HSE06 predicts that interstitial Mn diffusion in C-type Y2O3 (path: the lowest for long-range travel, charge +2) (remark: not checked against measurements) has a migration barrier Em of 0.76 eV.

optB86b-vdW on r²SCAN geometries gives Ge migration by the interstitial mechanism in ZrSi2 in Cmcm (axes c < a < b) (remark: not checked against measurements) a migration energy along [001] of 1.34 eV, an activation energy for migration within the (010) plane of 1.46 eV, an upper bound on the 3D migration barrier of 3.89 eV and a transition-state solution energy of Ge, highest saddle, vs. elemental bulk Ge of 4.58 eV.

RPBE on r²SCAN geometries predicts that vacancy-assisted Zn migration in orthorhombic RhSi in Pnma (on Si's site, paired with a vacancy of Si, axes b < a < c) (remark: not checked against measurements; activation energies built on it missed their lab check) has a migration energy along [010] of 0.74 eV, an upper bound on the 3D migration barrier of 1.63 eV and an energy of the highest solute–vacancy exchange transition state above the lowest-energy solute–vacancy pair of 0.55 eV.

optB86b-vdW on r²SCAN geometries gives vacancy-assisted Ru migration in cubic Al in Fm-3m (on Al's site, paired with a vacancy of Al) (remark: not checked against measurements) a barrier to long-range 3D migration of 1.84 eV, an energy of the highest solute–vacancy exchange transition state above the lowest-energy solute–vacancy pair of 1.84 eV and a binding energy of the solute–vacancy pair (positive values mean binding) of -0.06 eV.

optB86b-vdW on r²SCAN geometries gives vacancy-assisted Rh migration in cubic Ta in Im-3m (on Ta's site, paired with a vacancy of Ta) (remark: not checked against measurements) a barrier to long-range 3D migration of 1.66 eV, an energy of the highest solute–vacancy exchange transition state above the lowest-energy solute–vacancy pair of 1.66 eV and a binding energy of the solute–vacancy pair (positive values mean binding) of 0.29 eV.

r2SCAN gives migration of the Ni_Ti–V_Ti pair in TiN (path: the lowest for long-range travel) (remark: not checked against measurements) a migration barrier Em of 2.58 eV, a migration volume ΔVm = ∂Em/∂P of 4.8 Å3, a biaxial strain sensitivity of the activation energy for migration, (001) plane, tension positive, signed minimum over orientations of -205 meV/%, a maximum ∂Em/∂ε_biax over orientations, (001) plane, tensile strain positive of -94 meV/%, a lowest (signed) strain coefficient of the migration energy among orientations, under uniaxial tension along [100] of -94 meV/% and a maximum strain derivative of the migration barrier over orientations, uniaxial stress along [100] (tensile strain positive) of -2 meV/%.

PBEsol on r²SCAN geometries predicts that interstitial Y diffusion in tetragonal Ta4N5 in I4/m (remark: not checked against measurements; a lower path may be missing) has a migration energy along [001] of 5.46 eV, an upper bound on the 3D migration barrier of 5.59 eV and a transition-state solution energy of Y, highest saddle, vs. elemental bulk Y of 5.17 eV.

PBEsol on r²SCAN geometries gives vacancy-assisted Ge migration in cubic IrAl in Pm-3m (on Al's site, paired with a vacancy of Al) (remark: not checked against measurements; an upper bound; activation energies built on it missed their lab check) a barrier to long-range 3D migration of 2.47 eV and an energy of the highest solute–vacancy exchange transition state above the lowest-energy solute–vacancy pair of 1.63 eV.

r2SCAN gives Y migration by the vacancy mechanism in TaC in Fm-3m (on Ta's site, paired with a vacancy of Ta) (remark: not checked against measurements; activation energies built on it missed their lab check) a barrier to long-range 3D migration of 5.32 eV and an energy of the highest solute–vacancy exchange transition state above the lowest-energy solute–vacancy pair of 4.76 eV.

PBEsol on r²SCAN geometries gives Cd migration by the vacancy mechanism in Ta2C in P-3m1 (on Ta's site, paired with a vacancy of Ta) (remark: not checked against measurements; activation energies built on it missed their lab check) an activation energy for migration within the (001) plane of 3.95 eV, an upper bound on the 3D migration barrier of 6.20 eV and an energy of the highest solute–vacancy exchange transition state above the lowest-energy solute–vacancy pair of 2.21 eV.

r2SCAN predicts that vacancy-assisted Au migration in hexagonal Re in P63/mmc (on Re's site, paired with a vacancy of Re) (remark: not checked against measurements) has an activation energy for migration within the (001) plane of 1.91 eV, an upper bound on the 3D migration barrier of 2.12 eV, an energy of the highest solute–vacancy exchange transition state above the lowest-energy solute–vacancy pair of 1.79 eV and a binding energy of the solute–vacancy pair (positive values mean binding) of 0.25 eV.

RPBE predicts that diffusion of the pair of substitutional Al and a vacancy on Ta sites along the Σ7 (21-30) twin boundary in WC-type TaN (remark: not checked against measurements) has a migration barrier along [0001] of 3.39 eV and a migration barrier along [4-510] of 5.52 eV.

optB86b-vdW on r²SCAN geometries gives interstitial Ge diffusion in cubic ZrC in Fm-3m (remark: not checked against measurements) a barrier to long-range 3D migration of 3.07 eV, a transition-state solution energy of Ge, highest saddle, vs. elemental bulk Ge of 8.63 eV, an energy of the true interstitial relative to the lowest-energy configuration, in which it occupies a host site of 1.39 eV and a direct interstitial hopping barrier (no intermediate substitutional configuration) of 1.68 eV.

optB86b-vdW on r²SCAN geometries predicts that interstitial Sn diffusion in trigonal V2N in P-31m (remark: not checked against measurements) has an activation energy for migration within the (001) plane of 2.28 eV, an upper bound on the 3D migration barrier of 3.19 eV and a transition-state solution energy of Sn, highest saddle, vs. elemental bulk Sn of 9.40 eV.

PBEsol predicts that diffusion of the pair of substitutional P and a vacancy on Ni sites along the Σ7 (321)[-111] symmetric tilt grain boundary in CsCl-type NiAl (remark: not checked against measurements) has a migration barrier along [-111] of 1.75 eV and a migration barrier along [1-45] of 1.75 eV.

PBEsol predicts that interstitial S diffusion in alpha-quartz GeO2 in P3121 (path: the lowest for long-range travel along one line, charge 0) (remark: not checked against measurements) has a migration barrier Em of 0.87 eV.

r2SCAN predicts that migration of the Sb_N–V_N pair in tetragonal TiTaN2 in I41/amd (an ordered alloy) (remark: not checked against measurements; activation energies built on it missed their lab check) has a barrier to long-range 3D migration of 2.81 eV and an energy of the highest solute–vacancy exchange transition state above the lowest-energy solute–vacancy pair of 1.28 eV.

optB86b-vdW on r²SCAN geometries gives vacancy-assisted Ta migration in hexagonal NbN in P-6m2 (on Nb's site, paired with a vacancy of Nb) (remark: not checked against measurements; activation energies built on it missed their lab check) a migration energy along [001] of 3.14 eV, an upper bound on the 3D migration barrier of 3.39 eV and an energy of the highest solute–vacancy exchange transition state above the lowest-energy solute–vacancy pair of 2.09 eV.

optB86b-vdW on r²SCAN geometries predicts that vacancy-assisted Zn migration in hexagonal NbB2 in P6/mmm (on Nb's site, paired with a vacancy of Nb) (remark: not checked against measurements; an upper bound; activation energies built on it missed their lab check) has an activation energy for migration within the (001) plane of 5.20 eV and an energy of the highest solute–vacancy exchange transition state above the lowest-energy solute–vacancy pair of 0.12 eV.

r2SCAN predicts that interstitial vanadium diffusion in tetragonal TiAlN2 in I41/amd (an ordered alloy) (remark: not checked against measurements; a lower, disordered structure isn't counted) has a migration energy along [001] of 0.80 eV, a barrier to long-range 3D migration of 0.98 eV and a transition-state solution energy of V, highest saddle, vs. elemental bulk V of 9.23 eV.

optB86b-vdW on r²SCAN geometries gives vacancy-assisted Sc migration in hexagonal ZrB2 in P6/mmm (on Zr's site, paired with a vacancy of Zr) (remark: not checked against measurements; activation energies built on it missed their lab check) an activation energy for migration within the (001) plane of 5.84 eV, an upper bound on the 3D migration barrier of 8.35 eV and an energy of the highest solute–vacancy exchange transition state above the lowest-energy solute–vacancy pair of 4.78 eV.

PBEsol on r²SCAN geometries gives interstitial Ag diffusion in cubic HfC in Fm-3m (remark: not checked against measurements) a barrier to long-range 3D migration of 2.84 eV, a transition-state solution energy of Ag, highest saddle, vs. elemental bulk Ag of 10.92 eV, an energy of the true interstitial relative to the lowest-energy configuration, in which it occupies a host site of 1.82 eV and a direct interstitial hopping barrier (no intermediate substitutional configuration) of 1.02 eV.

RPBE on r²SCAN geometries gives interstitial Cr diffusion in cubic W in Pm-3n (remark: not checked against measurements; activation energies built on it missed their lab check) a barrier to long-range 3D migration of 0.78 eV.

RPBE on r²SCAN geometries predicts that vacancy-assisted Sb migration in cubic Cu in Fm-3m (on Cu's site, paired with a vacancy of Cu) (remark: not checked against measurements) has a barrier to long-range 3D migration of 0.75 eV, an energy of the highest solute–vacancy exchange transition state above the lowest-energy solute–vacancy pair of 0.47 eV and a binding energy of the solute–vacancy pair (positive values mean binding) of 0.36 eV.

HSE06 predicts that interstitial Co diffusion in sinoite (Si2N2O) (path: the lowest for long-range travel along one line, charge 0) (remark: not checked against measurements) has a migration barrier Em of 0.53 eV.

RPBE on r²SCAN geometries predicts that interstitial Au diffusion in tetragonal IrO2 in P42/mnm (remark: not checked against measurements; a structure wasn't relaxed in its final electronic state) has a migration energy along [001] of 0.08 eV, a barrier to long-range 3D migration of 1.81 eV and a transition-state solution energy of Au, highest saddle, vs. elemental bulk Au of 7.07 eV.

PBEsol on r²SCAN geometries gives vacancy-assisted Ti migration in tetragonal Nb4N3 in I4/mmm (on Nb's site, paired with a vacancy of Nb) (remark: not checked against measurements; activation energies built on it missed their lab check) an activation energy for migration within the (001) plane of 3.61 eV, an upper bound on the 3D migration barrier of 4.30 eV and an energy of the highest solute–vacancy exchange transition state above the lowest-energy solute–vacancy pair of 3.61 eV.

PBEsol on r²SCAN geometries gives vacancy-assisted Li migration in trigonal Ni2Al3 in P-3m1 (on Ni's site, paired with a vacancy of Ni) (remark: not checked against measurements; the whole cell distorts, so it may depend on the cell's size; activation energies built on it missed their lab check) a barrier to long-range 3D migration of 2.50 eV and an energy of the highest solute–vacancy exchange transition state above the lowest-energy solute–vacancy pair of 1.40 eV.

HSE06 predicts that migration of the Mg_Be–V_Be pair in alpha-BeO (path: the lowest for long-range travel within one plane, charge -2) (remark: not checked against measurements) has a migration barrier Em of 1.73 eV.

PBEsol gives diffusion of the pair of substitutional Ta and a vacancy on Si sites along the Σ11 (113)[1-10] symmetric tilt grain boundary in fluorite NiSi2 (remark: not checked against measurements) a migration barrier along [1-10] of 2.29 eV, a migration barrier along [33-2] of 3.35 eV, an excess migration barrier over bulk for the easiest direction of 0.85 eV and a migration barrier in the easiest direction minus the bulk's, plus the segregation energy of -0.83 eV.

RPBE on r²SCAN geometries gives vacancy-assisted Rh migration in orthorhombic TiSi in Pnma (on Si's site, paired with a vacancy of Si, axes b < c < a) (remark: not checked against measurements; an upper bound; activation energies built on it missed their lab check) a migration energy along [010] of 2.10 eV, an upper bound on the 3D migration barrier of 2.76 eV and an energy of the highest solute–vacancy exchange transition state above the lowest-energy solute–vacancy pair of 1.61 eV.

optB86b-vdW on r²SCAN geometries predicts that vacancy-assisted W migration in cubic OsAl in Pm-3m (starting from W on Os's site and a vacancy of Os, whose lowest pair has W moved to Al's site) (remark: not checked against measurements; an upper bound; activation energies built on it missed their lab check) has a barrier to long-range 3D migration of 3.35 eV and an energy of the highest solute–vacancy exchange transition state above the lowest-energy solute–vacancy pair of 2.33 eV.